When tetragonal InGa2P2As [I-4m2] is calculated with PET-MAD-S 1.6 (machine-learned potential), the formation energy per atom is -0.43 eV per atom.
We ran SevenNet-l3i5 (machine-learned potential) on monoclinic gadolinium rubidium thallium sulfide (Gd3RbTl2S6) [C2/m] and found that its formation energy per atom is -1.63 eV per atom.
We ran rVV10 on monoclinic niobium cadmium iodide (NbCdI4) [C2/m] and found that its formation energy per atom is -0.68 eV per atom.
When orthorhombic intermetallic Nb3Ir5 [Amm2] is calculated with r²SCAN, the formation energy per atom is -0.58 eV per atom.
We ran RPA@r²SCAN on cubic intermetallic CdRh2Al [Fm-3m] and found that its formation energy per atom is -0.56 eV per atom.
When BaCaLa2Rh [P4/mmm] is calculated with optB88-vdW, the formation energy per atom is -0.30 eV per atom.
When monoclinic Ba2CN2Br2 [C2/m] is calculated with LDA (remark: doubtful: it includes the strain energy of another functional's geometry), the formation energy per atom is -1.67 eV per atom.
We ran vdW-DF3-opt2 on BeZn3SeS3 [Pmm2] and found that its formation energy per atom is -0.90 eV per atom.